SiH3 adsorbed on Si-terminated MnP-structured RhSi(011) (b < a < c) precovered with 8.8 Cl nm⁻² (slab cell with a surface area of 1.58 nm²) was studied in rev-vdW-DF2 (remark: this method missed its lab check on clean surfaces), where its formation energy referenced to gas-phase SiH4 and H2 equals -0.89 eV.
Within optB88-vdW//rev-vdW-DF2, Al(CH3) on Al/Co-terminated CoAl(110) at an Al(CH3) precoverage of 7.7 per nm² (slab cell with a surface area of 0.91 nm²) (remark: the same calculation in rev-vdW-DF2 missed its lab check on clean surfaces) is found to have a ΔEf (vs. Al(s), CH4(g), H2(g)) of -0.08 eV and a shift in adsorption energy vs. the clean surface (positive if weaker) of 0.93 eV.
CH2OH on Ir(100) was studied in rev-vdW-DF2 (remark: this method missed its lab check; some starts fell apart, so it may be short-lived), where its formation energy referenced to gas-phase CH4, H2O and H2 equals 0.57 eV.
CHOH* on C6H6-precovered Mo(110), 1.7 C6H6 nm⁻² (slab cell with a surface area of 1.75 nm²) was studied in optB88-vdW//rev-vdW-DF2 (remark: the same calculation in rev-vdW-DF2 missed its lab check on clean surfaces), where its formation energy referenced to gas-phase CH4, H2O and H2 equals 1.11 eV.
CH2CH2I adsorbed on Rh(111) precovered with 9.9 CO per nm² (1.01 nm² cell) was studied in r²SCAN+rVV10//rev-vdW-DF2 (remark: the same calculation in rev-vdW-DF2 missed its lab check on clean surfaces; the slab's lower magnetic state isn't used), where its formation energy referenced to gas-phase CH4, HI and H2 equals 1.37 eV.
Ge_Si near the Si4O5N2/Si(001) interface (1.4 Å into the amorphous Si4O5N2 from interface 2, at a site bonded to 1 N + 3 O, Fermi level at the VBM of Si, against Ge and Si) was studied in HISS (remark: one site in one model; not checked against measurements), where its formation energy for a defect charge of 0 equals 3.50 eV.
an O vacancy in amorphous In-Mg-Zn oxide (In:Mg:Zn = 3:1:2) (mean over sites, Fermi level at the conduction band minimum, against ½O2) was studied in HSE06 (relaxed in HSE06) (remark: a learned potential made the glass; not checked against measurements), where its energy of formation for charge state +2 equals 2.50 eV.
Within r²SCAN, Sn_Ga defect near the interface between amorphous HfO2 and the amorphous InGaZnO4 beneath it (2.9 Å into the amorphous InGaZnO4 from interface 1, at a site bonded to 4 O, Fermi level at the VBM of amorphous InGaZnO4, against grey Sn and α-Ga) (remark: one site in one model; not checked against measurements) is found to have a formation energy for a defect charge of +1 of -0.86 eV.
Within HISS, an O vacancy near the interface of SiO2 on relaxed Si0.25Ge0.75(001) (0.5 Å into the amorphous SiO2 from interface 2, at a site bonded to 2 Si, Fermi level at the VBM of Si0.25Ge0.75, against O2 molecules) (remark: one site in one model; not checked against measurements) is found to have a formation energy for a defect charge of 0 of 5.35 eV.
a vacant Si site near the boundary between SiO2 and a Si(111) substrate (0.9 Å into the Si from interface 1, at a site bonded to 1 O + 3 Si, Fermi level at the VBM of Si, against Si) was studied in HISS (remark: one site in one model; includes a wider rearrangement of the stack; its rebonding leaves an atom further out short of a bond; a broken-symmetry spin state; not checked against measurements), where its formation energy for a defect charge of 0 equals 3.47 eV.
Within r²SCAN+rVV10//rev-vdW-DF2, CH2OH on Ru(0001) with 5.9 preadsorbed Cl atoms per nm² (slab cell with a surface area of 1.02 nm²) (remark: the same calculation in rev-vdW-DF2 missed its lab check on clean surfaces) is found to have a formation energy referenced to gas-phase CH4, H2O and H2 of 0.98 eV and a shift in adsorption energy vs. the clean surface (positive if weaker) of 0.24 eV.
Al(CH3CH(CH2)CH3)(iPr-amd) adsorbed on Al/Cu-terminated θ-CuAl2(101) (iPr-amd: N,N'-diisopropylacetamidinate) was studied in r²SCAN+rVV10//rev-vdW-DF2 (remark: the same calculation in rev-vdW-DF2 missed its lab check), where its formation energy (reference phases: Al(s), CH4(g), NH3(g), H2(g)) equals 7.62 eV.
Within r²SCAN, Zn on Hf's site near the interface of amorphous HfO2 on amorphous InGaZn4O7 (1.1 Å into the amorphous HfO2 from interface 2, at a site bonded to 6 O, Fermi level at the VBM of amorphous InGaZn4O7, against hcp Zn and hcp Hf) (remark: one site in one model; not checked against measurements) is found to have a formation energy for a defect charge of 0 of 8.93 eV and a formation energy for a defect charge of -1 of 9.32 eV.
atomic O on mixed-terminated (Al/Rh) RhAl(110) precovered with 5.9 Al(CH3) species per nm² (slab cell with a surface area of 1.01 nm²) was studied in rev-vdW-DF2 (remark: this method missed its lab check on clean surfaces; an adsorbed state may be short-lived), where its formation energy referenced to gas-phase H2O and H2 equals 0.65 eV and its shift in adsorption energy vs. the clean surface (positive if weaker) equals 1.21 eV.
an O vacancy near an interface of the ZrO2/SiO2/Si(001) stack (2.7 Å into the amorphous SiO2 from interface 3, the second interface of SiO2 with ZrO2, at a site bonded to 1 Si + 1 Zr, Fermi level at the VBM of Si, against O2 molecules) was studied in HISS (remark: one site in one model; includes a wider rearrangement of the stack; not checked against measurements), where its formation energy for a defect charge of +2 equals 5.57 eV.
Within HISS, an O vacancy near the interface of amorphous Al2O3 on bixbyite In2O3(001) (1.1 Å into the amorphous Al2O3 from interface 2, at a site bonded to 3 Al + 1 In, Fermi level at the VBM of bixbyite In2O3, against O2 molecules) (remark: one site in one model; a nearby site is lower; a lower state of another sort isn't counted; not converged with the cell's size; a lower structure may be missing; not checked against measurements) is found to have a formation energy for a defect charge of +2 of -3.30 eV.
Within HISS, In_Si defect near the interface between amorphous SiO2 and the amorphous InGaZnO4 beneath it (2.1 Å into the amorphous SiO2 from interface 1, at a site bonded to 4 O, Fermi level at the VBM of amorphous InGaZnO4, against tetragonal In and Si) (remark: one site in one model; a hybrid's energy for a metal is a doubtful reference; not checked against measurements) is found to have a formation energy for a defect charge of 0 of 7.62 eV.
Within optB88-vdW//rev-vdW-DF2, Ni(CH3C(O)CHC(CH2)O)(ads) on NiAl(100) with outermost Al layer (remark: the same calculation in rev-vdW-DF2 missed its lab check) is found to have a formation energy (reference phases: Ni(s), CH4(g), H2O(g), H2(g)) of 1.28 eV.
Within optB88-vdW//rev-vdW-DF2, Ni(CH2CHCH2)Cp adsorbed on Ni-terminated δ-Ni2Si(100) (axes b < a < c) precovered with 2.9 N(CH3)2 per nm² (slab cell with a surface area of 1.05 nm²) (remark: the same calculation in rev-vdW-DF2 missed its lab check on clean surfaces) is found to have an E_f vs. gas-phase Ni(CH2CHCH2)Cp of -1.21 eV.
Cl occupying the oxygen site in amorphous 1:1:2 In-Ga-Zn oxide (O site with Ga–O = 1.88 Å and Zn–O = 2.02, 2.07, 2.08 Å before defect formation, EF = E_CBM, chemical potentials from ½Cl2 and ½O2) was studied in HISS (remark: a learned potential made the glass; not checked against measurements; one site in one model; may include the glass's own relaxation), where its energy of formation for charge state +1 equals 2.10 eV.
CH2NH2 adsorbed on Pt(111) was studied in RPBE//rev-vdW-DF2 (remark: the same calculation in rev-vdW-DF2 missed its lab check), where its formation energy referenced to gas-phase CH4, NH3 and H2 equals 0.98 eV.
Within optB88-vdW//rev-vdW-DF2, (CH3)3CN adsorbed on Al-terminated Al3Ta(110) precovered with 17.2 Al per nm² (1.4 nm² cell) (remark: the same calculation in rev-vdW-DF2 missed its lab check on clean surfaces) is found to have a formation energy referenced to gas-phase CH4, NH3 and H2 of 1.00 eV and a shift in adsorption energy vs. the clean surface (positive if weaker) of -0.38 eV.
interstitial H near the interface of Al2O3 on In-terminated InP(001) (0.7 Å into the amorphous Al2O3 from interface 2, the lower cation-terminated (001) face of InP against Al2O3, bonded to 1 O at charge +1, bonded to 1 In at charge -1, Fermi level at the VBM of InP, against H2 molecules) was studied in r²SCAN (remark: one site in one model; the H stays a proton, with its electrons on the stack's own atoms; not checked against measurements), where its formation energy for a defect charge of 0 equals 0.90 eV.
near-interfacial interstitial C in a stack of nitrided SiO2 on the polar faces of 4H-SiC (0.6 Å into the amorphous SiO2 from interface 2, the C face, (000-1), of 4H-SiC against nitrided SiO2, bonded to 1 N + 1 O + 1 Si at charge +2, bonded to 1 N + 1 O + 2 Si at charge -2, Fermi level at the VBM of 4H-SiC, against graphite) was studied in HSE (remark: one site in one model; not checked against measurements), where its formation energy for a defect charge of +2 equals 2.90 eV.